Computed values

Compound & Symmetry & Case & Functional & Remark & Result \\
\hline
acid hydrolysis of the Zn–Te bond in the ZnTe cluster model Zn(OH)(H2O)2-TeH by aqueous H3O⁺ & - & with 3 extra water molecules treated explicitly, 1 mol L⁻¹ etchant, via hydrolysis & ωB97M-V/SMD//B3LYP-D4 & this method missed its lab check; includes the metal's uptake of water; the metal may hold too few waters & Gibbs energy of the reactant complex relative to the separated reactants (25 °C) -39.7 kJ/mol; Gibbs energy of the transition state relative to the separated reactants (Zn-Te breaks, 25 °C) 0.6 kJ/mol; Gibbs energy of the product complex relative to the separated reactants (25 °C) -21.4 kJ/mol \\
beta-trisilicon tetranitride & P6_3/m, hexagonal & B_Si-Al_Si, charge -1, spin 1/2, about Cs symmetry, nucleus: Al with 4 N at 1.82 to 1.90 Å, part of the defect, 1.9 Å from the atom with the most spin & DD-PBE0 on HSE06 geometries & the isotropic part lacks core polarization & isotropic ²⁷Al hyperfine coupling a -25.5 MHz; axial ²⁷Al hyperfine coupling b (A∥ = a + 2b) -0.35 MHz \\
amorphous gallium-zinc oxide (2:1 Ga:Zn) & - & Zn atom (bonded to 5 O; to 6 O without the defect; 3.70 Å from the defect) at interstitial H (charge -1; as a hydroxyl; nearest metals Ga at 2.4 Å, Zn at 2.5 Å, Zn at 2.6 Å, Zn at 2.6 Å and Ga at 2.7 Å) & LAK on r²SCAN geometries & such values missed their lab check; a learned potential made the glass; metals trap two of the electrons; includes a lasting rearrangement of the glass & quadrupole coupling C_Q of ⁶⁷Zn 24.4 MHz \\
hydroxylated β-Ga2O3(010) (5.8 terminal OH/nm², 5.8 bridging OH/nm²) & - & F atom (bonded to Mo; F-Mo 1.83 Å; one of 2 alike) of intact adsorbed MoF6, adsorbate coverage of 0.73 per nm² & r²SCAN ΔSCF on r²SCAN+rVV10 geometries & not checked against measurements; at best metastable, as a reacted form is lower; a bond of the surface opens; less sure, as electrons probably drifted into a level that the hole pulls down & core-level F 1s binding-energy shift (relative to F bonded to Mo in gaseous MoF6) -2.49 eV; final-state (screening) part of the F 1s shift (relative to F bonded to Mo in gaseous MoF6) -1.77 eV \\
an extra Rh atom in organosilicate glass (SiCOH) with one methyl group to three Si & - & charge +1, mean over cells & r²SCAN & the glass is a bond-switching model & Bader charge of Rh (at the start of migration) 0.72 e; net spin moment (at the start of migration) 2 μB; distance from Rh to its nearest atom (at the start of migration) 2.21 Å; strain energy of the glass (at the start of migration) 0.49 eV \\
hydroxylated m-HfO2(-111) with terminal and bridging OH coverages of 2.3 and 2.3 nm⁻² & - & intact adsorbed NbCl5, adsorbate coverage of 0.76 per nm² & r²SCAN on r²SCAN+rVV10 geometries & a bond of the surface opens & shift of the vacuum level by the adsorbate (relative to the adsorbate-free surface) 0.59 eV \\
amorphous In-Ga-Zn oxide (In:Ga:Zn = 1:3:2) & - & O atom (neighbours Ga at 1.86 Å (which has 5 O), In at 2.03 Å (5 O), In at 2.20 Å (6 O)), defect-free, quenched sample 5, 1 eV broadening, energy scale calibrated to ZnO's measured peak & r²SCAN with half a core hole & such values missed their lab check; a learned potential made the glass & onset of the O K-edge absorption (where the cross-section reaches 0.25 Mb) 531.51 eV; centroid of the O K-edge absorption (over 528 to 548 eV) 539.06 eV; peak energy of the O K-edge absorption (1st of 4 peaks) 534.2 eV; peak energy of the O K-edge absorption (2nd of 4 peaks) 538.7 eV; peak energy of the O K-edge absorption (3rd of 4 peaks) 540.8 eV; peak energy of the O K-edge absorption (4th of 4 peaks) 547.3 eV \\
monoclinic HfO2(001) on amorphous SiO2 & - & Hf atom (bonded to 4 O at 1.95 to 2.24 Å and 1 Hf at 3.16 Å; 1.7 Å from the defect's centre; 1.0 Å into the monoclinic HfO2 from the interface) at an O vacancy (charge -1; spin moment 1 μB; 0.8 Å into the monoclinic HfO2 from the interface) in a stack & HSE06 ΔSCF & atoms' shifts narrowly missed their lab check; one small model of the interface; the mean of any spin-split line; includes a move of the unpaired electrons, which photoemission may not show; the frozen core made Hf's shifts 21% too large in test molecules & core-level Hf 4f binding-energy shift (relative to the same atom without the defect) -1.44 eV \\
diffusion of the pair of substitutional Si and a vacancy on Ta sites in bulk WC-type TaN & - & - & RPBE & not checked against measurements; not relaxed in its magnetic state & migration barrier 3.33 eV \\
amorphous In-Ga-Zn-O (In:Ga:Zn = 3:2:1) & - & O atom (neighbours Ga at 1.92 Å (which has 4 O), Ga at 1.96 Å (4 O), Ga at 1.97 Å (4 O), In at 2.45 Å (6 O); 2.22 Å from the defect) at an O vacancy (charge +2; the missing O was bonded to 1 In and 2 Ga; nearest metals Ga at 1.9 Å, Ga at 2.1 Å, In at 2.1 Å, In at 3.3 Å and Ga at 3.5 Å) & r²SCAN & not checked against measurements; a learned potential made the glass; includes a lasting rearrangement of the glass; without the cell's charged background, about 0.2 eV higher per unit of positive charge; with the core hole its sign may differ & initial-state O 1s binding-energy shift (relative to its element's mean in the defect-free film) 1.42 eV; initial-state O 1s binding-energy shift (relative to the same atom without the defect) 1.34 eV \\
niobium disilicide & P6_222, hexagonal & Na_i defect & r²SCAN & not checked against measurements; it pushes an atom of Si off its site & solution energy (against bulk Na) 5.97 eV \\
reaction WFCl5(g) + e⁻ → WFCl4(g) + Cl⁻(g) & - & - & CCSD(T)//ωB97X-D3(BJ) & not checked against measurements; some of this molecule's thresholds have a large triples correction & thermochemical threshold energy at 0 K -1.35 eV \\
hydroxyl-terminated wurtzite ZnO(0001) with bridging OH at a surface density of 5.6 nm⁻² & - & surface O atom (bonded to H and 2 Zn; donating an H bond to O; 0.2 Å above the adsorbate-free surface's top heavy atom) beside intact adsorbed H2S, adsorbate coverage of 0.92 per nm² & r²SCAN ΔSCF on r²SCAN+rVV10 geometries & its lab check passed, but had no case like this; the slab has an unscreened polarization field; at best metastable, as a reacted form is lower; a bond of the surface opens & final-state (screening) part of the O 1s shift (relative to the substrate's own line) 0.81 eV \\
bilayer of GaSe-type In2SeTe (Se-In-In-Te from the bottom) in AbbA BccB stacking & - & atomic planes listed from the bottom, A/B/C for anions and a/b/c for cations & optB86b-vdW & not checked against measurements & valence band maximum relative to the vacuum above -5.252 eV; conduction band minimum relative to the vacuum above -4.472 eV \\
the aqueous conversion of [WO2(C3H2O4)2]²⁻ (distorted octahedral, singlet, ligand bound by 4 carboxyl O) to [WO2(C3H2O4)(C3H3O4)(OH)]²⁻ (octahedral, singlet, ligand bound by 3 carboxyl O, protonated at carboxyl O) & - & balanced by liquid water; ligand, in any protonation state: malonate & LC-ωPBE-D3(BJ)/SMD//B3LYP-D4 with no outer waters & not checked against measurements & standard Gibbs energy change at 25 °C 19.3 kJ/mol \\
amorphous Al2O3 on an amorphous In3GaZn2O8 substrate & - & O atom (bonded to 2 Ga at 1.81 to 1.86 Å and 1 Zn at 1.96 Å; 4.5 Å from the defect's centre; 2.3 Å into the amorphous In3GaZn2O8 from the interface) at an O vacancy with added NH (charge 0; 1.1 Å into the amorphous In3GaZn2O8 from the interface) in a stack & HSE06 ΔSCF & atoms' shifts narrowly missed their lab check; one small model of the interface & core-level O 1s binding-energy shift (relative to the same atom without the defect) 0.06 eV \\
amorphous gallium-zinc oxide (1:5 Ga:Zn) & - & Zn atom (bonded to 4 O; 3.85 Å from the defect) at an O vacancy (charge +2; the missing O was bonded to 2 Ga and 1 Zn; nearest metals Ga at 1.9 Å, Zn at 2.2 Å, Zn at 3.3 Å, Zn at 3.5 Å and Zn at 3.5 Å) & HSE06 on r²SCAN geometries & such values missed their lab check; a learned potential made the glass; includes a lasting rearrangement of the glass & quadrupole coupling C_Q of ⁶⁷Zn 30.5 MHz \\
F on O's site in amorphous Ga-Zn oxide (Ga:Zn = 5:1) & - & at an O site originally bonded to Ga at 1.81 Å, Ga at 1.87 Å, Ga at 1.96 Å, Fermi level at the conduction band minimum, against ½F2 and ½O2 & DD-PBE0 & a learned potential made the glass; not checked against measurements; one site in one model & formation energy (charge +1) 0.32 eV \\
Ta3N5 & Cmcm & B on N's site, on the 4c site with 4 Ta neighbours at a mean 2.14 Å & r²SCAN & - & distance from the B atom to its nearest neighbour, N (charge +4) 1.47 Å; displacement of the B atom from the lattice site (charge +4) 3.20 Å \\
SiH2Cl2(ad) → SiH2Cl(ad) + Cl(ad) on Co/Si-terminated CoSi(100) precovered with PF3 at 4.3 × 10¹⁴ cm⁻² & - & surface cell area 1.17 nm² & harmonic transition-state theory on RPBE//rev-vdW-DF2 & the barrier may be too low, as DFT didn't follow the whole path & log10 of the backward rate constant in s⁻¹ (300 °C, per site at unit coverages) 1.4; log10 of the reaction probability per collision from the gas (300 °C, if the layer doesn't block it) -19.1 \\
gaseous CoCp(PMe3) & - & name: (cyclopentadienyl)(trimethylphosphine)cobalt & ωB97M-V//ωB97X-D3(BJ) & - & change in the cation's energy on relaxing from the neutral's geometry -0.22 eV \\
amorphous In-Ga-Zn oxide (In:Ga:Zn = 1:3:6) & - & Zn atom (bonded to 4 O; to 5 O without the defect; 3.75 Å from the defect) at interstitial H (charge -1; as a hydroxyl; nearest metals Zn at 2.6 Å, Zn at 2.7 Å, Zn at 2.9 Å, Ga at 3.0 Å and In at 3.2 Å) & HSE06 on r²SCAN geometries & such values missed their lab check; a learned potential made the glass; it may ionize in a larger cell; metals trap two of the electrons, and in HSE06 such forms are almost never as stable as charge +1 & quadrupole coupling C_Q of ⁶⁷Zn 16.5 MHz \\
unfunctionalized ZrN(100) & - & ordered monolayer of the amine C8H19N (R-NH2 → RNH2*, R = octyl) & BEEF-vdW on rev-vdW-DF2 geometries & not checked against measurements; a small difference, which magnifies errors & reaction energy per added molecule (on going from 3.18 to 3.82 per nm², negative if favourable) -0.8 eV; reaction energy per added molecule (on going from 3.82 to 4.77 per nm², negative if favourable) -1.5 eV \\
bare monoclinic ZrO2(-111) & - & etch step *ZrBr + HBr(g) → *ZrBr-Br + H (on 1 O), where Br is shared with Zr (HBr splitting its H-Br bond; once the site has reacted with 1 HBr), 1.33 nm² cell & r²SCAN+rVV10 & not checked against measurements; a barrierless path may exist; a higher saddle may lie on the way; other bonds change too; the product isn't quite the equation's; the saddle covers only a later part of the step; the saddle covers only part of the step & reverse barrier 0.71 eV \\
(101) surface of α-cristobalite SiO2 with 4.9 Q³ silanols/nm² & - & band of the rock of CH3 bonded to N (mixed with the antisymmetric deformation of CH3 bonded to N; the highest in wavenumber of 3 such; 3 modes per cell) at the reacting site after the step Ge-O-H* + Hf(NMe2)4 → Ge-O-Hf(NMe2)3* + HNMe2 (earlier: GeCl4 binds at O-H and loses Cl as HCl, then H2O replaces the grafted group's Cl with OH, releasing HCl (three times)), cell area 1.6 nm² & GGA-PBEsol & such values missed their lab check in r2SCAN+rVV10; the product may have lower forms & harmonic wavenumber (intensity-weighted mean) 1229 cm-1 \\
orthorhombic Hf0.5Zr0.5O2(100) on amorphous Al2O3 & - & Zr atom (bonded to 6 O at 2.12 to 2.29 Å; 2.1 Å from the defect's centre; 1.4 Å into the orthorhombic Hf0.5Zr0.5O2 from the interface) at an O vacancy (charge -1; spin moment 1 μB; at the interface) in a stack & PBEsol ΔSCF on HSE06 geometries & atoms' shifts narrowly missed their lab check; one small model of the interface; the alloy is an ordered stand-in; the mean of any spin-split line & core-level Zr 3d binding-energy shift (relative to the same atom without the defect) -1.89 eV \\
chlorinated α-Al2O3(0001), with 5.1 terminal Cl and 5.1 bridging OH per nm² & - & recoil ejection of AlCl from the surface, kick along the outward normal to the group fragment of 1 Al and 1 Cl as a whole, which has 3 Al-O bonds to the surface and whose Al lies 2.09 Å below the highest atom, 1.37 nm² cell at 0 K & PBEsol on r²SCAN geometries & not checked against measurements & frozen-atom removal energy (to take neutral fragment of 1 Al and 1 Cl far away with every atom frozen) 10.71 eV \\
reaction Ru(cymene)(tmm)* + O* → Ru(cyclo[C(C(CH3)2)CHCHC(CH3)CHCH])(tmm)* + OH* on Ru(0001) precovered with 5.0 O per nm² & - & 1.59 nm² cell, cymene: p-cymene, tmm: trimethylenemethane & RPBE//rev-vdW-DF2 & - & activation barrier from the separately adsorbed reactants 0.16 eV \\
regular Ga-O bond near the interface of Al2SiO5 on GaN(0001) & - & 0.1 Å into the amorphous Al2SiO5 from interface 1, the Ga face, (0001), of GaN against Al2SiO5, total charge 0, reaction: Ga-O + H2 → Ga-H + H-O & HSE06 + transition-state theory with a kT/h prefactor & one path at one site in one model; the products have a lower arrangement; not checked against measurements & log10 of the zero-point-corrected reverse rate per second (at 125 °C) 9.8; log10 of the zero-point-corrected reverse rate per second (at 400 °C) 11.3 \\
amorphous indium-zinc oxide (1:3 In:Zn) & - & In atom (bonded to 4 O; to 5 O without the defect; 2.11 Å from the defect) at an O vacancy with one H 3.0 Å away (charge -1; as H on metal; the missing O was bonded to 1 In and 3 Zn; the metals nearest to the vacant site are Zn at 1.4 Å, Zn at 1.5 Å, In at 2.1 Å, Zn at 2.5 Å and Zn at 3.2 Å) & HSE06 on r²SCAN geometries & such values missed their lab check, which had only other elements; a learned potential made the glass; it may ionize in a larger cell; metals trap two of the electrons, and in HSE06 such forms are almost never as stable as charge +1 & quadrupole coupling C_Q of ¹¹⁵In -179 MHz \\
gaseous NbO(NH2)2 & - & name: diamidooxoniobium & binary-encounter-Bethe (BEB) theory on G0W0 levels//ωB97X-D3(BJ) & not checked against measurements & total electron-impact ionization cross section at 50 eV 11.8 Å²; total electron-impact ionization cross section at 70 eV 12.6 Å²; total electron-impact ionization cross section at 100 eV 12.4 Å²; total electron-impact ionization cross section at 200 eV 10.0 Å²; total electron-impact ionization cross section at 500 eV 6.02 Å²; total electron-impact ionization cross section at 1000 eV 3.68 Å² \\
Al–ligand bond cleavage on Al-terminated Ni2Al3(10-11) (Al(CH3CH(CH2)CH3)F* → AlF* + CH3CH(CH2)CH3*) & - & - & RPBE//rev-vdW-DF2 & - & activation barrier from the adsorbed reactant 0.72 eV \\